WO₂ (tungsten dioxide) (P2₁/c, no. 14) by DFT (PBEsol) => avg. NN distance at the W site (7 neighbors) 2.070 Å